{"compound": "clean Si(001)-(2×1) surface", "system": "reaction Ge2H6(g) → Ge2H5* + H* (dissociative adsorption) at neighbouring atoms of two dimers in one row (bare Si and bare Si), lateral cell area of 2.36 nm²", "method": "HSE06-D3(BJ)//r2SCAN+rVV10", "remark": "not checked against measurements", "adsorption energy before reaction (negative if bound) [eV]": -0.92, "reaction energy (from the separated reactants to the product) [eV]": -2.54}